DFT-PBEsol run on vacancy-ordered double perovskite Rb2SeBr6 (Fm-3m, No. 225), under 8 GPa pressure finished: calculated VBM–CBM gap = 1.1 eV
DFT-r2SCAN run on HgZn4S3Se2 (Imm2, No. 44), -1.2% equibiaxial strain in (100) finished: atomic volume = 22 Å3/atom